First-principles data

[HISS] Al₅TaTi₄(110) slab (space group P4/mmm), 5.9 Å slab: calculated VBM–CBM gap = 0.00 eV
[HSE06] RuSrSi₃(100) slab (space group I4mm), 6.3 Å slab: density of electronic states g(E) within roughly 0.2 eV on either side of the Fermi level = 0.342 states/eV per atom
[PET-MAD-S 1.6 (machine-learned potential)] Pt₃Te₂(101̄1) slab (space group R32), 14.1 Å slab: surface energy = 0.66 J/m^2
[PBEsol] IrAl₁₅Pd₁₆ (space group R3): density of electronic states g(E) within roughly 0.4 eV on either side of the Fermi level = 0.375 states/eV per atom